We ran r²SCAN on rhombohedral intermetallic CoCu6Al in R-3m, rhombohedral and found that its calculated band gap is 0.00 eV.
When orthorhombic ZrFeP (zirconium iron phosphide) in Pnma, orthorhombic is calculated with r²SCAN, the calculated band gap is 0.00 eV.
We ran HSE06 on the orthorhombic intermetallic Mg2Y2Cu(100) surface in Ibam, orthorhombic (12.7 Å film) and found that its calculated band gap is 0.00 eV.
We ran mBJ on monoclinic Zn4Sn2SiGeN8 in Pm, monoclinic and found that its calculated band gap is 1.98 eV.
We ran HSE06 on a (11-20) slab of rhombohedral RbLaSe2 (rubidium lanthanum selenide) in R-3m, rhombohedral (4.4 Å film) and found that its calculated band gap is 3.50 eV.
When a slab cut parallel to the (110) plane of intermetallic Sc4PdIn3 (about 9 Å thick (on the ordered crystal's own axes), with Ga for the outermost In) is calculated with HSE06, the calculated band gap is 0.00 eV.
When rhombohedral Ca3GeN3 in R-3, rhombohedral is calculated with DD-r²SCANH, the calculated band gap is 1.49 eV.
When monoclinic NaAuSe2 (sodium gold selenide) in P21/c, monoclinic is calculated with HSE06, the calculated band gap is 1.68 eV.